Simulation summary

r2SCAN with half a core hole predicts that an O atom (neighbours Ga at 1.83 Å (which has 4 O), Zn at 1.91 Å (3 O), In at 2.14 Å (6 O)) in a-InGaZnO4 at a low density of 5.24 g/cm³ (defect-free, melt-quenched sample 3, broadened by 1 eV, energy scale aligned to the experimental peak of ZnO) (remark: not checked against measurements; a learned potential made the glass) has a peak cross-section of the O K-edge absorption (1st of 4 peaks) of 1.09 Mb, a peak cross-section of the O K-edge absorption (2nd of 4 peaks) of 0.96 Mb, a peak cross-section of the O K-edge absorption (3rd of 4 peaks) of 1.00 Mb and a peak cross-section of the O K-edge absorption (4th of 4 peaks) of 0.59 Mb.